Calculated properties

Crystal, Case, Theory, Remark, Result
interstitial hydrogen close to the interface of Al2O3 with the (0001) face of 4H-SiC, "0.2 Å past interface 2 into amorphous Al2O3 on the 4H-SiC(000-1) C face, bonds to 1 C when charged +1, to 1 C when charged -1", HISS, one site in one model; includes a wider rearrangement of the stack; not converged with the cell's size; the same calculation in HSE06 missed its lab check, transition level above valence band of 4H-SiC (+1/-1) 0.95 eV
"O vacancy defect near the polar-face SiO2/4H-SiC interface, model no. 3", "depth 5.2 Å in a-SiO2 from interface 2 with the C face (000-1) of 4H-SiC, site with 2 Si neighbours", HISS, one site in one model; not converged with the cell's size; the same calculation in HSE06 missed its lab check, transition level above valence band of 4H-SiC (+2/0) 1.02 eV